Computed values

| formula | system | theory | TS bond length of the new Ge-Se bond [Å] | TS bond length of the new Si-O bond [Å] | TS bond length of the scissile Se-Si bond [Å] | TS bond length of the scissile Ge-O bond [Å] |
|---|---|---|---|---|---|---|
| α-cristobalite SiO2(101) slab with 4.9 single Si–OH groups per square nanometer of surface | reaction O-Ge(OEt)3* + Se(SiMe3)2 → O-Ge(OEt)2(Se(SiMe3))* + SiMe3(OEt) (ligand swap with a co-reactant; following O-H* + Ge(OEt)4 → O-Ge(OEt)3* + EtOH; the grafted Ge is bonded to one O of the surface), in-plane supercell area of 1.63 nm² | r²SCAN+rVV10 | 2.47 | 1.93 | 2.66 | 1.98 |